DFT results

| crystal | symmetry | theory | ML-potential ΔE$_{ads}$(CH$_3$) on the ML-relaxed, not DFT-relaxed, structure [eV] |
|---|---|---|---|
| LaNi$_2$P$_2$(103) slab | I4/mmm | learned potential, on a structure that it relaxed and DFT didn't | 0.65 |